DFT results

- WC-type NbN: DFT-PBEsol a-axis length 2.929 Å, c-axis length 2.851 Å, theoretical density 8.380 g cm⁻³, mean NN distance 2.212 Å; vs lab value: a = 2.95, c = 2.772 Å (WC type, N-deficient, NbN0.80-NbN0.90); NbN (cubic, Fm-3m): density = 8.36 g/cm³ (theoretical density)
- SnC11 (No. 187): rev-vdW-DF2 average volume per atom 11.3 Å^3/atom
- CsPbBr2I (No. 38), +3% uniaxial strain along [100], other dimensions held: DFT-PBEsol electron effective mass m* 0.20 m0
- matlockite (PbFCl) (No. 129), at 1 GPa: DFT-PBEsol electron effective mass m* 0.41 m0
- Pb3ZrTi2O9 (No. 99), +3% biaxial strain in the (001) plane: SevenNet-l3i5 (machine-learned potential) average volume per atom 14.0 Å^3/atom
- MgGd2Ni2 (No. 127): PBE+U average volume per atom 20.8 Å^3/atom
- PdPtBr4 (No. 7): DFT-PBEsol average volume per atom 26.9 Å^3/atom
- LiCoSnO4 (No. 74): DFT-r2SCAN net magnetization 0.00 μB/atom
- Mg3Zn3SSe5 (No. 8), +1.5% biaxial strain in the (001) plane: HSE06@PBE calculated band-gap energy 2.53 eV
- A15 Ti3Au, +1.6% biaxial strain in the (001) plane, other dimensions held: PET-MAD-S 1.6 (machine-learned potential) strain energy 8.496 meV atom⁻¹, avg. in-plane stress (+ = tension) 5.029 GPa
- TiSiC2 (No. 186), on the lattice of HfSiC2: DFT-PBEsol mean NN distance 2.004 Å, mean bond length between the Ti site and its 4 nearest neighbours 2.083 Å
- GaAlN2 (P3m1), +1% uniaxial strain along [0001]: DFT-PBEsol hole effective mass m_h* harmonically averaged over directions 0.601 m0, strain energy 1.093 meV atom⁻¹, σ_uniaxial (tensile > 0) 3.376 GPa
- ThAu2Al2 (No. 129), +1.5% biaxial strain in the (110) plane: PET-OMat-S (machine-learned potential) lowest optical-branch frequency at the BZ center (negative for an imaginary mode) 51.37 cm⁻¹
- ordered InTe0.5Se0.5, two-dimensional structure, +2% biaxial strain in its plane: PBE+D3(BJ) (remark: without LO-TO splitting) highest-frequency Γ mode without LO–TO splitting 209 cm⁻¹
- Cd6S5Se (No. 8), +1% biaxial strain in the (001) plane: RPBE average volume per atom 28.1 Å^3/atom
- KBe2BO3F2 (No. 155), started as C2: DFT (LDA) (remark: doubtful: it includes the strain energy of another functional's geometry) ΔE relative to R32 -0.160 meV atom⁻¹